DFT results

Q: What does DFT-r2SCAN give for TiRhAs [Pnma, orthorhombic]?
A: The heat of formation is -1.0 eV per atom.

Task: estimate the DFT-r2SCAN result for MgNiZnGe [F4̄3m, cubic].
Answer: ρ_calc 6.44 g/cm³, cohesive energy 2.90 eV per atom and DOS(E_F) 0.264 per eV per atom

Q: What does r2SCAN+D4 give for HfSe₂S [P2₁/m, monoclinic]?
A: The ρ_calc is 6.78 g/cm³ and the E_compound − E_competing phases is -3 meV atom⁻¹.

Task: estimate the DFT-r2SCAN result for Sr₂GaSiC₆ [P6̄m2, hexagonal].
Answer: width of the photon-energy range with indefinite permittivity 0.00 eV, chroma √(a*² + b*²) 11, CIE 1976 lightness (L*) 62, a* (redness/greenness) 8, b* -8 and smallest principal value of ħω_p 1.97 eV

Task: estimate the PBEsol, at 300 K with vibrations result for BaBi₃ [Pm3̄m, cubic].
Answer: PBEsol volume at room temperature including vibrational effects 33.31 A^3/atom

Q: What does rev-vdW-DF2 give for KNaCu4S4 [P2/m]?
A: The mean atomic volume is 20 A^3/atom.

Q: What does DFT-r2SCAN give for HoZn [Pm-3m]?
A: The heat of formation is -0.4 eV per atom.

Task: estimate the r2SCAN+rVV10 result for NaIn2S3 [P-3m1].
Answer: smallest principal value of ħω_p 1.45 eV, flat-surface solar absorptance 62 %, plasmonic FOM (−Re ε/Im ε) at 633 nm 0.00, spectral reflectance at 633 nm 14 %, daylight transmittance at a film thickness of 10 nm 72 % and absolute reflectance anisotropy between polarizations at 633 nm 32 points